DFT results

| Crystal | Symmetry | System | Functional | Remark | Result |
|---|---|---|---|---|---|
| HgI2Cl | P1 | Te replacing I (site 3 of 4), site fraction 1/16 | r2SCAN+D3(BJ) | - | substitution energy 1.3 eV |
| In3Ga3P5As | Pm | neutral P vacancy (site 3 of 5), 24-atom cell | HSE06 hybrid DFT | - | calculated gap between filled and empty levels 0.000 eV |
| Cr2NiB2 | Immm | - | GGA-PBEsol | - | calculated band gap 0.0 eV |
| Ni2Fe | - | (001) surface slab, roughly 9 angstroms thick | EV93 | - | density of states within about 0.2 eV of the Fermi level 0.867 states/eV per atom; spin polarisation near the Fermi level -62.50 %; largest spin moment on one atom 3.040 μB |
| Zr3FeN | Cmcm | (110) surface, 6.2 Å film | HSE06 hybrid DFT | doubtful: it includes the strain energy of another functional's geometry | surface energy 2.1 J/m2 |
| GaRh2YSi | P4/nmm | - | optB86b-vdW | - | density of states within about 0.4 eV of the Fermi level 0.579 states/eV per atom |
| Y2SSeH2 | P-3m1 | neutral missing H atom, 54-atom cell, chemical potentials of the pure elements | PET-OMat-S+D3(BJ) (machine-learned potential) | - | defect formation energy 0.8 eV |
| GaScO3 | C2/c | - | r2SCAN meta-GGA | - | hole mass (harmonic mean over directions) 2.292 m_e |
| SnMg6O8 | Fm-3m | Ag replacing Mg, site fraction 1/24 | r2SCAN meta-GGA | - | net spin moment of the cell 1 μB; largest spin moment on one atom 0.470 μB |
| Al4Ga2PdY | P4/mmm | neutral missing Pd atom, 32-atom supercell | TM | - | density of states within about 0.4 eV of the Fermi level 0.253 states/eV per atom |
| ScLaMg6 | P4/mmm | neutral Sc-on-La antisite, 32-atom cell, chemical potentials of the pure elements | HSE06 hybrid DFT | doubtful: it includes the strain energy of another functional's geometry | defect formation energy 0.6 eV |
| AuAgS | P2_1/m | As replacing S, site fraction 1/12 | r2SCAN+D3(BJ) | - | substitution energy 1.2 eV |